At the PBEsol level, a (110)-oriented surface of Ti<sub>2</sub>MnFe [P4/mmm, #123] (6.2 Å film) shows a density of states N(E) averaged over approximately E<sub>F</sub> ± 0.2 eV of 1.095 states/eV per atom, a spin polarization P close to the Fermi level of -41.17 % and a highest spin moment of any atom of 2.123 μ_B.
In the lab, CuInTe2 (I-42d) shows a density of 6.1 g/cm³ (chalcopyrite) and a = 6.17 Å (chalcopyrite, 300 K). According to HSE06, chalcopyrite CuInTe<sub>2</sub> has a ρ<sub>calc</sub> of 5.889 g/cm³, a mean nearest-neighbour (NN) spacing of 2.661 angstrom, a unit cell dimension a of 6.246 angstrom, a c of 12.54 angstrom and an average bond length from Te to its 4 closest atoms of 2.712 angstrom.
At the WC level, Hf3N [R-3c] shows a density of states N(E) averaged over approximately E<sub>F</sub> ± 0.2 eV of 0.699 states/eV per atom.
At the vdW-DF level, the (110) surface of HgTl [Pm-3m] (8.0 Å film) shows a calculated electronic band gap of 0.00 eV.
At the rMS-RPBEl level, a (100)-oriented surface of SrCuNiP<sub>2</sub> [I-4m2, #119] (10.0 Å film) shows a work function φ of 3.19 eV.
According to vdW-DF, BaCaPdAg [C2, #5] has a calculated electronic band gap of 0.00 eV.
At the HSE06 level, the neutral point defect Li<sub>i</sub> in CsAgPbF<sub>6</sub> [P312, #149] (27-atom cell, from the pure elements) shows a formation energy of -2.94 eV.
According to LAK, a neutral Ra vacancy in Ra2MnF6 [P-3m1] (27-atom cell) has a total magnetic moment per cell of 13 μ_B.